DFT results

r2SCAN predicts that SrAu2Al3 (C2/m) has a wavelength of the reflectance dip of 470 nm and a dip reflectivity R_dip of 45 %.
r²SCAN+rVV10 predicts that Y8Au3Te4Se (R-3m) has a wavelength of the reflectance dip of 630 nm and a dip reflectivity R_dip of 25 %.
r²SCAN+rVV10 gives Rb2PtI5 (Cmmm) a wavelength of the reflectance dip of 430 nm and a dip reflectivity R_dip of 9 %.
r2SCAN predicts that ScMg2Pt (F-43m) has a wavelength of the reflectance dip of 630 nm and a dip reflectivity R_dip of 37 %.
r2SCAN predicts that ScMg2In (P4/mmm) has a wavelength of the reflectance dip of 460 nm and a dip reflectivity R_dip of 44 %.
r2SCAN gives La3IrAl3Sn2 (P-62m) a wavelength of the reflectance dip of 490 nm and a dip reflectivity R_dip of 49 %.
r2SCAN predicts that La3Rh2Si4 (C2/m) has a wavelength of the reflectance dip of 580 nm and a dip reflectivity R_dip of 42 %.
r2SCAN predicts that ScRuCuGa (F-43m) has a wavelength of the reflectance dip of 620 nm and a dip reflectivity R_dip of 41 %.
r2SCAN predicts that YIrSbO (P4/nmm) has a wavelength of the reflectance dip of 400 nm and a dip reflectivity R_dip of 30 %.
r2SCAN predicts that MgIr2Sn (Fm-3m) has a wavelength of the reflectance dip of 580 nm and a dip reflectivity R_dip of 46 %.
r2SCAN predicts that Mn2Co2NiPtAl2 (P-4m2) has a wavelength of the reflectance dip of 440 nm and a dip reflectivity R_dip of 42 %.
r2SCAN predicts that Rh4CuZn3 (I4/mmm) has a wavelength of the reflectance dip of 600 nm and a dip reflectivity R_dip of 48 %.
r2SCAN gives PaPd6Cu (P4/mmm) a wavelength of the reflectance dip of 550 nm and a dip reflectivity R_dip of 49 %.
r2SCAN predicts that Hf3In4 (P4/mbm) has a wavelength of the reflectance dip of 740 nm and a dip reflectivity R_dip of 54 %.
r²SCAN+rVV10 gives SrCa2P (R-3m) a wavelength of the reflectance dip of 400 nm and a dip reflectivity R_dip of 20 %.
r2SCAN gives Mg4Sn2Bi (P21/m) a wavelength of the reflectance dip of 570 nm and a dip reflectivity R_dip of 64 %.
r2SCAN predicts that Y5ZrPt6 (Immm) has a wavelength of the reflectance dip of 400 nm and a dip reflectivity R_dip of 27 %.
r2SCAN gives Ru2CrSb (Fm-3m) a wavelength of the reflectance dip of 400 nm and a dip reflectivity R_dip of 47 %.
r²SCAN+rVV10 gives SnBi2Se (P21/m) a wavelength of the reflectance dip of 480 nm and a dip reflectivity R_dip of 50 %.
r2SCAN predicts that Y6InP2Se3 (C2/m) has a wavelength of the reflectance dip of 500 nm and a dip reflectivity R_dip of 26 %.
r2SCAN gives YFe2Ga2B (P4/mmm) a wavelength of the reflectance dip of 420 nm and a dip reflectivity R_dip of 39 %.
r2SCAN predicts that RhZn (Pm-3m) has a wavelength of the reflectance dip of 610 nm and a dip reflectivity R_dip of 42 %.
r2SCAN predicts that Rh2TiGa (Fm-3m) has a wavelength of the reflectance dip of 490 nm and a dip reflectivity R_dip of 41 %.
r2SCAN gives LiMgPtSn (F-43m) a wavelength of the reflectance dip of 570 nm and a dip reflectivity R_dip of 6 %.